LaRe6Ge2 (P4/mmm) by r²SCAN => theoretical density 15.18 g/cm³, E<sub>compound</sub> − E<sub>competing</sub> phases 80 meV/atom, total DOS at the Fermi energy 0.43 per eV per atom
Ca<sub>2</sub>IrH<sub>6</sub> (Fm-3m) by r²SCAN => theoretical density 4.89 g/cm³, E<sub>compound</sub> − E<sub>competing</sub> phases 17 meV/atom, E<sub>coh</sub> per atom 3.48 eV atom⁻¹, total DOS at the Fermi energy 0.15 per eV per atom
MoAsTe (R-3m) by r2SCAN+D4 => theoretical density 7.40 g/cm³, E<sub>compound</sub> − E<sub>competing</sub> phases 35 meV/atom
TiCu<sub>2</sub>Be<sub>3</sub> (P6/mmm) by GGA-PBEsol => theoretical density 5.26 g/cm³, total DOS at the Fermi energy 0.34 per eV per atom
Ti<sub>2</sub>NbH (I-4m2) by r²SCAN => theoretical density 5.79 g/cm³, E<sub>coh</sub> per atom 4.64 eV atom⁻¹, total DOS at the Fermi energy 1.254 per eV per atom
PtZnGe (F-43m) by GGA-PBE => theoretical density 10.26 g/cm³, E<sub>compound</sub> − E<sub>competing</sub> phases 30 meV/atom, E<sub>coh</sub> per atom 3.83 eV atom⁻¹, total DOS at the Fermi energy 0.52 per eV per atom
Sb<sub>5</sub>Te<sub>4</sub> (P-3m1) by r²SCAN => theoretical density 6.30 g/cm³, E<sub>compound</sub> − E<sub>competing</sub> phases 49 meV/atom, E<sub>coh</sub> per atom 2.47 eV atom⁻¹, total DOS at the Fermi energy 0.32 per eV per atom
Li<sub>3</sub>CuSi (P-6m2) by r2SCAN+rVV10 => theoretical density 2.33 g/cm³, E<sub>compound</sub> − E<sub>competing</sub> phases 114 meV/atom, E<sub>coh</sub> per atom 2.89 eV atom⁻¹, total DOS at the Fermi energy 0.32 per eV per atom
Li<sub>5</sub>In<sub>2</sub>Al<sub>2</sub> (P-3m1) by r²SCAN => theoretical density 3.37 g/cm³, E<sub>compound</sub> − E<sub>competing</sub> phases -5 meV/atom, E<sub>coh</sub> per atom 2.51 eV atom⁻¹, total DOS at the Fermi energy 0.15 per eV per atom
rhombohedral Cr2Se3 (R-3) by r²SCAN => theoretical density 5.53 g/cm³, E<sub>coh</sub> per atom 3.75 eV atom⁻¹, total DOS at the Fermi energy 0.031 per eV per atom; vs lab value: Cr2Se3 (M (monoclinic, I2/m), C2/m): density 5.8 g/cm³; Cr2Se3 (phase not stated): cohesive energy 3.47 eV per atom (heats of formation)
CaGa<sub>2</sub> (Imma) by r²SCAN => theoretical density 4.74 g/cm³, E<sub>compound</sub> − E<sub>competing</sub> phases 22 meV/atom, E<sub>coh</sub> per atom 3.17 eV atom⁻¹, total DOS at the Fermi energy 0.26 per eV per atom
CdInGaTe<sub>4</sub> (I-4) by r2SCAN+rVV10 => theoretical density 5.64 g/cm³, E<sub>compound</sub> − E<sub>competing</sub> phases 6 meV/atom, E<sub>coh</sub> per atom 2.88 eV atom⁻¹